Computed values

MACE-MPA-0 (machine-learned potential) run on BiCsI₆InRb (No. 146) (remark: doubtful) finished: ΔE_mix vs. R3 Cs₂InBiI₆ and R3 Rb₂InBiI₆ = 0.859 meV/atom